Calculated properties

Formula	Case	Method	Remark	Result
single N2 molecule on pristine free-standing 2D SiO2 (hexagonal bilayer)	-	transition-state theory on r2SCAN+rVV10	not checked against measurements; rough, by a factor of ten or more; no tunnelling	log10(rate/s⁻¹) for single-pore barrier crossing from the gas (p = 1 bar, T = 25 °C) -7.5; log10 of the permeation rate prefactor (s⁻¹ per pore, from the gas phase at 1 bar, 25 °C) 4.0; log10(rate/s⁻¹) for single-pore barrier crossing from the gas (p = 1 bar, T = 400 °C) -0.5; log10 of the permeation rate prefactor (s⁻¹ per pore, from the gas phase at 1 bar, 400 °C) 4.6
non-crystalline InGaZnO4	O atom (neighbours Zn at 1.97 Å (which has 3 O), Ga at 1.98 Å (5 O), Ga at 2.02 Å (5 O), In at 2.07 Å (5 O); 2.6 Å from the defect) at an O vacancy (charge +1; the missing O was bonded to 3 In and 1 Zn; nearest metals Zn at 1.8 Å, In at 2.2 Å, In at 2.4 Å, In at 2.5 Å and Zn at 3.0 Å)	LAK on r2SCAN geometries	a learned potential made the glass; this form is never the stable one in HSE06	s-orbital spin population in the atom's PAW sphere 0.005 electrons; p spin population ρ_p inside the atom's PAW sphere 0.042 electrons
HI on unpassivated, bare Mo(110)	coverage 0.89 per nm², reacted: split into I (on Mo) and H (on Mo), 1 I-H bond opened	RPBE	the same calculation in r2SCAN+rVV10 missed its lab check; other products may be lower	reactive adsorption energy from the gas (negative if exothermic) -2.74 eV
one Al atom on substrate-free monolayer 1H-WSe2 with one vacant W site	-	RPBE on r2SCAN+rVV10 geometries	the same calculation in r2SCAN+rVV10 missed its lab check	E_sheet + E_free atom − E_sheet+atom at the most stable site 5.74 eV; lowest-energy-site energy with respect to an adatom on the pristine monolayer -5.36 eV
aminated monoclinic HfO2(001), with 3.8 bridging NH2 and 3.8 bridging OH per nm²	reaction NH2* + aniline → NHPh* + NH3, 1.06 nm² cell	r2SCAN+rVV10	the slab has a lower form	net Bader charge of the reacting H atom at the TS 0.48 e
CH2CO* fragmentation step giving CH2* + CO* on an Ru(10-11) slab	-	r2SCAN+rVV10//rev-vdW-DF2	the same calculation in rev-vdW-DF2 missed its lab check; the saddle is mainly another motion than the bond's breaking	activation energy (E_a) relative to the adsorbed reactant state 0.91 eV; TS energy vs. gas-phase reactant -1.97 eV
(0001) face of beta-Si3N4 carrying 6.0 NH2 sites and 6.0 NH sites per nm²	band of the Si-N stretch of NH2 bonded to Si (mixed with the motion of the slab's own bonds; one mode per cell) at the reacting site before the step Mo(CO)6 → Mo(CO)5* + CO, lateral cell size 1.5 nm²	rev-vdW-DF2	such values missed their lab check in r2SCAN+rVV10	harmonic wavenumber 813 cm⁻¹
otherwise H-covered Si(001)-2×1	band of the Si-Cl stretch of Cl bonded to Si (mixed with the motion of the slab's own bonds; one mode per cell) at the reacting site before the step Cl* + H* → HCl(g) (with one atom from each of two neighbouring top atoms that aren't dimerised (SiH-Cl and SiH-H); each site atom also has an outer H), 2.4 nm² cell	PBEsol	not checked against measurements	IR intensity per cell with the field normal to the surface 21 km/mol